Simulation summary

At the DFT (PBEsol) level, Co substituting for Fe in FeAl3Si2 (I4cm) (1 in 4) (remark: doubtful) shows a substitutional energy of 0.07 eV.
At the WC level, Ag₃Rb₂CsAs₂ (R-3m) shows an excess enthalpy over a mechanical mixture of R-3m Cs₃Ag₃As₂ and R-3m Rb₃Ag₃As₂ of -13.68 meV per atom.